{"compound": "single Sb adatom at an A step (with a square microfacet) of Ag(111)", "method": "RPBE", "energy at the lower step edge relative to the terrace [eV]": -0.677}
{"compound": "SiO2(101) (α-cristobalite, single SiOH: 4.9 nm⁻²)", "system": "O atom (in C4H13N2O3Si; bonded to O and Si) of the adsorbed product of the step O-SiH(NMe2)2* + O3 → O-Si(NMe2)2(OOOH)* (earlier: SiH(NMe2)3 binds at O-H and loses NMe2 as HNMe2), coverage 0.61 per nm²", "method": "HSE06 ΔSCF on r2SCAN+rVV10 geometries", "remark": "its lab check passed, but had no case like this; the product may have lower forms; less sure, as electrons probably drifted into a level that the hole pulls down", "O 1s binding energy (referenced to the vacuum level of the adsorbate-free surface, calibrated to one measured line) [eV]": 538.74, "XPS chemical shift of O 1s from the substrate component [eV]": 0.79}